Simulation summary

Nb2Se (niobium selenide), (100) surface slab, about 14 Å thick
functional: PBEsol
work function φ: 4.00 eV

Mg4TiPt5 in P4/mmm, (110) surface, 8.3 Å film
functional: r2SCAN
electronic density of states near the Fermi level (within about 0.2 eV): 0.440 states/eV per atom

SrGe2O5 in P-1
functional: PBEsol
ρ_calc: 5.415 g/cm³
mean nearest-neighbour distance: 1.869 angstrom
unit cell dimension a: 5.563 angstrom
lattice parameter b: 5.644 angstrom
lattice constant c: 6.946 angstrom
mean Sr–neighbor distance (8 nearest neighbors): 2.567 angstrom

Pt7In in Fm-3m, Sn substituting for In, 1 in 4
functional: r2SCAN
unit cell dimension a: 7.956 angstrom
⟨d⟩ from the doped site to its 12 NNs: 2.814 angstrom
relative change in volume per atom: 0.155 %

(110)-oriented tetragonal Ir-Rh-Al compound IrRh4Al5 surface in No. 123, 8.4 Å film
functional: r2SCAN+D3(BJ)+SOC
remark: doubtful: it includes the strain energy of another functional's geometry
E_surf: 2.50 J/m²

orthorhombic In4Al3N7 (indium aluminum nitride) in No. 44
functional: PET-OMAD-S (machine-learned potential)
ΔHf: -0.60 eV per atom

monoclinic Pb8S3Se3Te2 in No. 6, neutral Se monovacancy (V_{Se}) (site 1 of 3), 32-atom cell
functional: LDA
total magnetic moment per cell: 0.000 Bohr magnetons
largest local magnetic moment (spin contribution): 0.000 Bohr magnetons

In4Ga2N5As in P1, Si substituting for Ga (4-fold site), 1 in 4
functional: PBEsol
substitution energy: -0.27 eV